{"compound": "Ru2CuNi", "space_group": "P4mm", "method": "HSE06", "computed VBM–CBM gap [eV]": 0.00}
{"compound": "SnSi2", "space_group": "I-4m2", "system": "-2% biaxial strain in the (001) plane", "method": "evGW0@r2SCAN", "computed VBM–CBM gap [eV]": 0.65}